First-principles data

Q: What does r2SCAN give for the (010) surface of Zn3S2Se (space group Imm2) (5.8 Å film)?
A: The computed minimum vertical band gap is 2.581 eV.

Task: estimate the PBEsol result for Bi_Ge in GeSeTh (space group I4/mmm) (1 in 10).
Answer: substitution energy 0.34 eV

Q: What does LAK give for the Cd2Se4TeZn3 (100) surface (space group Imm2) (4.2 Å film)?
A: The ionization potential (IP) is 5.81 eV.

Q: What does LDA give for Ag2As2S3Te3 (space group Cm)?
A: The near-Fermi-level density of states (DOS, window half-width ≈ 0.4 eV) is 0.353 states/eV per atom.

Experimentally, bulk MgLiBi (antifluorite type, F-43m) has a band gap of 0.4 eV.
Task: estimate the PBE+D3(BJ) result for the (110) surface of MgLiBi (space group F-43m) (4.6 Å film) (remark: doubtful: the cells may differ in a second way, such as a distortion that only some of them made, so their differences needn't come from the stated change).
Answer: computed E_gap 1.08 eV

Q: What does PBEsol give for neutral V_Si (site 3 of 6) in ordered Ge0.4Si0.6 (space group Imm2) (30-atom cell, Ge-rich) (remark: doubtful: it includes the strain energy of another functional's geometry)?
A: The formation enthalpy is 3.24 eV.

Q: What does LDA give for CGeSi4 (space group Cm)?
A: The near-Fermi-level density of states (DOS, window half-width ≈ 0.2 eV) is 0.077 states/eV per atom.

Task: estimate the LDA result for As_Se (next to 1 Pt and 2 Sn) in PtSe4Sn (space group P2/m) (1 in 16) (remark: doubtful: it includes the strain energy of another functional's geometry).
Answer: substitution energy 0.79 eV

In the lab, Ti (phase not stated) shows a mean surface energy of 1.69 J/m² (at the melting point).
Task: estimate the PBEsol result for the Ti (111) surface (space group Fm-3m) (19.0 Å film) (remark: doubtful: it includes the strain energy of another functional's geometry).
Answer: surface formation energy 1.99 J/m2

Task: estimate the PBE result for B substituting for Si in Zr3Si3N8 (space group R3) (1 in 6).
Answer: total spin moment per cell 0.999 Bohr magnetons and maximum atom-resolved spin moment 0.374 Bohr magnetons

Q: What does PBE give for a (001) thin film of CoSi (about 9 Å thick, with Ru for the outermost Co)?
A: The WF is 4.41 eV.

Task: estimate the LDA result for a two-dimensional (2D) nanosheet of ordered WS1.5Se0.5 (space group P2/m) (2 layers).
Answer: ionization potential (IP) 5.69 eV

Q: What does r2SCAN give for Pb substituting for Bi in a sheet of BiSbTe3 (1 in 4) (remark: doubtful: it includes the strain energy of another functional's geometry)?
A: The substitution energy is 0.22 eV.

Q: What does PBE give for Hf_Sc (site 1 of 2) in ordered Sc0.6Al0.4N (space group R-3m) (16.7% Hf)?
A: The a is 3.086 Å, the cell parameter along the c axis is 37.65 Å, the average of the 6 shortest interatomic distances from the doping site is 2.220 Å and the change in average atomic volume is 0.371 %.

Task: estimate the PBEsol result for the N3Ta2V (10-11) surface (space group P-62m) (9.6 Å film).
Answer: WF 3.91 eV

Task: estimate the PBE result for CN4Ti5 (space group I4/m).
Answer: near-Fermi-level density of states (DOS, window half-width ≈ 0.4 eV) 0.384 states/eV per atom

Task: estimate the PBEsol result for Cs2F3H3Mn (space group Fmm2).
Answer: ⟨d_NN⟩ for H 1.612 Å

Task: estimate the RPBE result for ordered InTe0.5S0.5 (space group Pmn21) (remark: doubtful: it includes the strain energy of another functional's geometry).
Answer: formation energy from the elements -0.30 eV/atom

Q: What does r2SCAN give for the CHf2N3Zr2 (11-20) surface (space group R3m) (8.1 Å film)?
A: The computed E_gap is 0.00 eV.

Q: What does PBEsol give for Co4HfSi4Zr (space group C2/m)?
A: The shortest nearest-neighbor distance is 2.220 Å.

Task: estimate the PBEsol result for the (10-10) surface of Sc2InN3 (space group P-3m1) (11.2 Å film).
Answer: E_vac − E_CBM 3.41 eV

Q: What does PBE+D3(BJ) give for Br_Se in 2H-Se2W (space group P63/mmc) (1 in 16)?
A: The a is 3.273 Å, the cell parameter along the c axis is 12.81 Å, the average of the 3 shortest interatomic distances from the doping site is 2.625 Å and the change in average atomic volume is -0.264 %.

Task: estimate the LDA result for the (10-10) surface of w-BN (space group P63mc) (8.8 Å film).
Answer: ionization potential (IP) 6.66 eV

Q: What does r2SCAN give for the (001) surface of C49 TiSi2 (space group Cmcm) (3.6 Å film) (remark: doubtful: it includes the strain energy of another functional's geometry)?
A: The surface formation energy is 1.77 J/m2.